Crystal	System	Method	Remark	Result
(010)-oriented 180° domain boundary in polar orthorhombic Zr0.75Hf0.25O2, space group Pca2_1	with the tetragonal pattern reversed and the polar layers in register, which is locally Pbca, cations ordered with one Hf in each 12-atom cell	r²SCAN+rVV10	not checked against measurements	theoretical band gap (of a single domain, on the supercell's k-mesh) 4.48 eV; theoretical band gap (with the walls, on the supercell's k-mesh) 4.41 eV; valence band edge relative to a single domain's -0.01 eV; conduction band edge relative to a single domain's -0.07 eV
w-GaN:Sc with Sc at 25% of cation sites	(0001) film, biaxial strain ε = +2%, one Ga36Sc12N48 quasirandom cell, lowest-lying unconstrained +P to −P path found, 48 f.u.	HSE06 on r²SCAN+rVV10 geometries	-	theoretical band gap (at the transition state) 3.15 eV
polar orthorhombic (Pca21) ZrO2 with Ce on 6.25% of the cation sites	clamped to the polar phase's (111) plane at 0% biaxial strain, in its own lowest orientation, one quasi-random Zr30Ce2O64 cell	HSE06 on r²SCAN+rVV10 geometries	not checked against measurements	theoretical band gap (counting any defect levels) 3.97 eV
R-type MoSe2 homobilayer with AbA BcB stacking	biaxial strain of +2%, stacking sequence read from the bottom up, capital letters denote anions	HSE06 on r²SCAN+rVV10 geometries	not checked against measurements	theoretical band gap 1.29 eV
wurtzite-type AlN with magnesium substituted on 25% and tantalum on 12.5% of the cation sites	zero pressure, single Al30Mg12Ta6N48 SQS realization, uniform (no nucleation or domain walls) switching through the layered hexagonal structure	HSE06 on r²SCAN+rVV10 geometries	-	theoretical band gap (at the transition state) 2.42 eV
polar orthorhombic (Pca21) ZrO2 with Y on 6.25% of the cation sites and Nb on 6.25% of the cation sites	(001) film at -2% biaxial strain, one quasi-random Zr28Y2Nb2O64 cell, lowest unconstrained path found for polarization reversal in 32 formula units	HSE06 on r²SCAN+rVV10 geometries	-	theoretical band gap (at the transition state) 4.73 eV
wurtzite-type AlN with zinc substituted on 4.17% and vanadium on 2.08% of the cation sites	σ = 0, single SQS configuration, Al45Zn2VN48	r²SCAN+rVV10	the same calculation in HSE06 missed its lab check	theoretical band gap (counting any defect levels) 1.63 eV
w-ZnO:Mg with Mg at 4.17% of cation sites	σ = 0, single SQS configuration, Zn46Mg2O48	DFT (r2SCAN)	the same calculation in HSE06 missed its lab check	theoretical band gap (counting any defect levels) 1.36 eV
polar orthorhombic (Pca21) HfO2 with B on 6.25% of the cation sites and compensating vacancies on 1.56% of the O sites	stress-free, one quasi-random Hf30B2O63 cell	DFT (PBEsol)	not checked against measurements	theoretical band gap (counting any defect levels) 3.96 eV
polar orthorhombic (Pca21) Hf0.5Zr0.5O2 with Ce on 6.25% of the cation sites	(111) film at -3% biaxial strain, one quasi-random Hf15Zr15Ce2O64 cell, uniform polarization reversal with the polar and spacer layers swapping roles	HSE06 on r²SCAN+rVV10 geometries	-	theoretical band gap (at the transition state) 4.16 eV
tetragonal (P42/nmc) HfO2 with Te on 6.25% of the cation sites	stress-free, one quasi-random Hf30Te2O64 cell	HSE06 on r²SCAN+rVV10 geometries	not checked against measurements; the tetragonal cell is distorted, and is tetragonal only on average	theoretical band gap (counting any defect levels) 5.01 eV
orthorhombic Pca2₁ HfO2	in-plane lattice fixed to the polar phase's (001) plane at +1% biaxial strain, most stable orientation of this phase	r²SCAN+rVV10	not checked against measurements	theoretical band gap 4.96 eV